Computed values

* a-Ga-Zn-O (cation ratio Ga:Zn = 1:1), H atom (of a hydroxyl; nearest O at 0.981 and 1.77 Å; its O has Ga at 1.88 Å (which has 4 O), Zn at 1.94 Å (4 O)) at interstitial H (charge +1; as a hydroxyl; nearest metals Zn at 2.3 Å, Zn at 2.3 Å, Ga at 2.4 Å, Zn at 2.5 Å and Ga at 3.0 Å): LAK on r2SCAN geometries (remark: such values missed their lab check, which had only other elements; a learned potential made the glass) nuclear quadrupole coupling constant C_Q of ²H 0.234 MHz, asymmetry η_Q of the quadrupole coupling tensor 0.07